DFT results

compound, symmetry, method, result
zirconium titanate (ZrTiO4), Pnc2, DFT (PBEsol), net magnetization 0.00 μ_B/atom
dirubidium telluride (Rb2Te), P63/mmc, r2SCAN meta-GGA, calculated Kane energy parameter of the lowest vertical band-to-band transition 1.25 eV
MnCs2GeCl6, Amm2, HSE06+D3, calculated lowest direct bandgap 2.81 eV; crystallographic density D_x 3.61 g/cm3
CaMgCu4, F-43m, r2SCAN meta-GGA, V/N 15.5 A^3/atom
GeSiO4, P-421m, r2SCAN meta-GGA, electron effective mass 0.54 m0
Lu2PtN2, I4/mmm, r2SCAN meta-GGA, ρ(300 K) 18.4 uOhm cm
FeMnF4, P-4m2, r²SCAN+U, net magnetization 0.00 μ_B/atom
RhLiCs2Br6, P-3m1, HSE06 hybrid DFT, calculated bandgap 2.91 eV
Fe2ThSiC, Cmcm, r2SCAN meta-GGA, net magnetization 0.00 μ_B/atom
Mg6SrSi4, R-3c, r2SCAN meta-GGA, hyperbolic bandwidth 0.00 eV; C* (CIE L*C*h) 1; L* 80; red–green coordinate a* 0.00; b* -1; smallest principal value of ħω_p 2.25 eV
Au3KS2, P-3m1, HSE06 hybrid DFT, calculated bandgap 2.31 eV
Tc2TiSi, Fm-3m, linear response in r²SCAN, electron-phonon coupling constant 0.69